First-principles data

According to r2SCAN+rVV10, a-Ge–Se (23 at.% Ge and 77 at.% Se) (remark: a learned potential made the glass) has a mass density of 4.179 g/cc, an E of 13.8 GPa, a mean coordination of 2.46, a bond length (mean) of 2.375 Å and a formation energy per atom of -0.125 eV atom⁻¹.
According to r2SCAN with HSE06's shift, a-Sn₀.₆₈In₀.₁₉Hf₀.₁₃Ox (remark: a learned potential made the glass) has a RI at 633 nm of 2.079.
According to r2SCAN with HSE06's shift, amorphous Ge44S56 (remark: a learned potential made the glass) has a RI at 1550 nm of 2.642.
According to r2SCAN+rVV10, amorphous Hf57La23Ti20 oxide (remark: a learned potential made the glass) has a mass density of 7.608 g/cc, an E of 115 GPa, a mean cationic coordination number ⟨CN⟩ of 6.41, a bond length (mean) of 2.182 Å and a formation energy per atom of -3.68 eV atom⁻¹.
At the DFT-r2SCAN level, amorphous indium zinc tin oxide (In₀.₄₆Zn₀.₃₂Sn₀.₂₂O₁.₄₅) (remark: a learned potential made the glass) shows a static dielectric constant of 15.6.
At the r2SCAN with HSE06's shift level, amorphous Ge32Sb12Se56 (remark: a learned potential made the glass; this method failed a lab check: Tauc gap, between like materials) shows a calculated Tauc gap of 1.17 eV.
At the DFT-r2SCAN level, cobalt-phosphorus metallic glass (75 at.% Co and 25 at.% P) (remark: a learned potential made the glass) shows a mass density of 7.927 g/cc, a mean coordination of 11.8, a bond length (mean) of 2.464 Å and a formation energy per atom of -0.163 eV atom⁻¹.
According to DFT-r2SCAN, amorphous Co53Ni24Zr18Al5 (remark: a learned potential made the glass) has a mass density of 8.095 g/cc, a mean coordination of 12.3, a bond length (mean) of 2.631 Å and a formation energy per atom of -0.108 eV atom⁻¹.
According to DFT-r2SCAN, a-Hf₀.₆₅Ta₀.₂₇Zr₀.₀₈Ox (remark: a learned potential made the glass) has a static dielectric constant of 20.4.
According to r2SCAN+rVV10, a-Hf₀.₄₃Ta₀.₃Lu₀.₂₇Ox (remark: a learned potential made the glass) has a mass density of 8.991 g/cc, an E of 128 GPa, a mean cationic coordination number ⟨CN⟩ of 6.21, a bond length (mean) of 2.112 Å and a formation energy per atom of -3.53 eV atom⁻¹.
According to r2SCAN with HSE06's shift, amorphous Ge40In12Se48 (remark: a learned potential made the glass; this method failed a lab check: Tauc gap, between like materials) has a calculated Tauc gap of 0.495 eV.
According to r2SCAN with HSE06's shift, amorphous silicon-carbon-nitrogen (35 at.% Si, 16 at.% C and 49 at.% N, density 2.818 g/cm³) (remark: a learned potential made the glass; this method failed a lab check: refractive index) has a RI at 633 nm of 2.244.
At the r2SCAN+rVV10 level, a-La₀.₆Si₀.₁₇Hf₀.₁₄Al₀.₀₉Ox (remark: a learned potential made the glass) shows a mass density of 5.989 g/cc, an E of 90.2 GPa, a mean cationic coordination number ⟨CN⟩ of 6.15, a bond length (mean) of 2.304 Å and a formation energy per atom of -3.61 eV atom⁻¹.
At the r2SCAN with HSE06's shift level, a-La₀.₃₃Ta₀.₂₉Ti₀.₂Ge₀.₁₈Ox (remark: a learned potential made the glass) shows a calculated Tauc gap of 4.67 eV and a RI at 633 nm of 2.057.
At the DFT-r2SCAN level, a-Ge–As–Se (28 at.% Ge, 41 at.% As and 31 at.% Se) (remark: a learned potential made the glass) shows a static dielectric constant of 13.6.
According to r2SCAN+rVV10, a-Si₀.₇₅P₀.₁₁Mg₀.₀₈K₀.₀₆Ox (remark: a learned potential made the glass) has a mass density of 2.290 g/cc, an E of 59.2 GPa, a mean cationic coordination number ⟨CN⟩ of 4.25, a bond length (mean) of 1.785 Å and a formation energy per atom of -2.87 eV atom⁻¹.
According to r2SCAN+rVV10, amorphous Zn66In34 oxide (remark: a learned potential made the glass) has a mass density of 6.092 g/cc, an E of 94.6 GPa, a mean cationic coordination number ⟨CN⟩ of 4.61, a bond length (mean) of 2.053 Å and a formation energy per atom of -1.62 eV atom⁻¹.
According to DFT-r2SCAN, a-Sr₀.₅Ta₀.₅Ox (remark: a learned potential made the glass) has a static dielectric constant of 14.6.
At the r2SCAN+rVV10 level, a-Ge–Te–S (27 at.% Ge, 17 at.% Te and 56 at.% S) (remark: a learned potential made the glass) shows a mass density of 3.320 g/cc, an E of 16.6 GPa, a mean coordination of 2.55, a bond length (mean) of 2.309 Å and a formation energy per atom of -0.206 eV atom⁻¹.
At the r2SCAN+rVV10 level, a-In₀.₄₃Zn₀.₃Sn₀.₁₄Zr₀.₁₃Ox (remark: a learned potential made the glass) shows a mass density of 6.366 g/cc, an E of 117 GPa, a mean cationic coordination number ⟨CN⟩ of 5.45, a bond length (mean) of 2.104 Å and a formation energy per atom of -2.02 eV atom⁻¹.
At the r2SCAN with HSE06's shift level, amorphous Si60Mg35B5 oxide (remark: a learned potential made the glass) shows a calculated Tauc gap of 6.31 eV and a RI at 633 nm of 1.545.
According to DFT-r2SCAN, a-Si-Al-O-N (cation ratio Si:Al = 63:37, N/(N+O) = 0.21) (remark: a learned potential made the glass) has a formation energy per atom of -2.513 eV atom⁻¹.
According to r2SCAN+rVV10, a-Al₀.₅₁Ca₀.₄₉Ox (remark: a learned potential made the glass) has a mass density of 2.934 g/cc, an E of 87.4 GPa, a mean cationic coordination number ⟨CN⟩ of 4.98, a bond length (mean) of 2.129 Å and a formation energy per atom of -3.27 eV atom⁻¹.
According to r2SCAN+rVV10, amorphous silicon nitride (Si₃N₄) (remark: a learned potential made the glass) has a mass density of 3.105 g/cc, an E of 275 GPa, a mean cationic coordination number ⟨CN⟩ of 4.03, a bond length (mean) of 1.742 Å and a formation energy per atom of -1.08 eV atom⁻¹.
According to r2SCAN+rVV10, a-Ti₀.₇₄Hf₀.₁₉Ba₀.₀₇Ox (remark: a learned potential made the glass) has a mass density of 5.228 g/cc, an E of 116 GPa, a mean cationic coordination number ⟨CN⟩ of 6.09, a bond length (mean) of 2.082 Å and a formation energy per atom of -3.40 eV atom⁻¹.
According to r2SCAN+rVV10, a-La₀.₄₇Ti₀.₂₉Al₀.₁₄Si₀.₁Ox (remark: a learned potential made the glass) has a mass density of 5.019 g/cc, an E of 92.7 GPa, a mean cationic coordination number ⟨CN⟩ of 6.07, a bond length (mean) of 2.240 Å and a formation energy per atom of -3.53 eV atom⁻¹.
At the r2SCAN with HSE06's shift level, a-Si-B-Ca-O-N (cation ratio Si:B:Ca = 62:27:11, N/(N+O) = 0.19) (remark: a learned potential made the glass) shows a calculated Tauc gap of 6.17 eV and a RI at 633 nm of 1.587.
At the r2SCAN+rVV10 level, a-Ga₀.₃₆In₀.₃₂Zn₀.₂₂Hf₀.₁Ox (remark: a learned potential made the glass) shows a mass density of 6.369 g/cc, an E of 112 GPa, a mean cationic coordination number ⟨CN⟩ of 4.99, a bond length (mean) of 2.032 Å and a formation energy per atom of -2.05 eV atom⁻¹.
At the r2SCAN with HSE06's shift level, amorphous Sn64Al17Zn13Hf6 oxide (remark: a learned potential made the glass) shows a calculated Tauc gap of 2.71 eV and a RI at 633 nm of 2.023.
At the r2SCAN with HSE06's shift level, a-Si₀.₆Mg₀.₃₂Al₀.₀₈Ox (remark: a learned potential made the glass) shows a calculated Tauc gap of 6.28 eV and a RI at 633 nm of 1.556.
At the DFT-r2SCAN level, a-Al-Zr-O-N (cation ratio Al:Zr = 57:43, N/(N+O) = 0.2) (remark: a learned potential made the glass) shows a static dielectric constant of 16.1.
At the r2SCAN with HSE06's shift level, a-Sb–Te–Se (8 at.% Sb, 64 at.% Te and 28 at.% Se) (remark: a learned potential made the glass) shows a RI at 1550 nm of 4.341.